First-principles data

Task: estimate the HSE06 on r2SCAN geometries result for a Zn atom (bonded to 4 O at 1.84 to 2.08 Å) in amorphous InGaZnO4 of low density (4.75 g/cm³) (defect-free, quenched sample 1) (remark: such values missed their lab check; a learned potential made the glass).
Answer: ⁶⁷Zn quadrupole coupling C_Q (eQV_zz/h) 29.9 MHz